Simulation summary

4H-SiC, C-on-Si antisite defect adjacent to a Si-on-C antisite defect, 4H polytype, charge 0, Cs symmetry, local vibrational mode: the highest of 4 / DFT-r2SCAN (remark: may lie within the host's longitudinal optical band) / KE(defect C)/KE(mode): 0.65 / E_kin(atom)/E_kin(mode) for one C at 1.65 Å from the defect C: 0.08 / KE(defect Si)/KE(mode): 0.08 / E_kin(atom)/E_kin(mode) for one C at 1.66 Å from the defect C: 0.07 / E_kin(atom)/E_kin(mode) for one C at 1.67 Å from the defect C: 0.07 / vibration angle of the defect's C atom with respect to the c-axis: 71 degrees
methyl-terminated OSG (SiCOH) with Me/Si = 1.0 (Si22C22O33H66 cell), reaction Si-CH3 + HF → Si-F + CH4 of one molecule with one Si-CH3 bond, a single typical 1.84 Å bond between the attacked Si (bound to 3 O, 1 C) and the leaving C (bound to 3 H, 1 Si, angles to the bond 109°, 111°, 113°) / PBE0-D3(BJ) on r²SCAN+rVV10 geometries (remark: not checked against measurements; the glass is a bond-switching model) / insertion energy of the intact molecule from the gas phase to a site beside the bond in the empty glass: -0.37 eV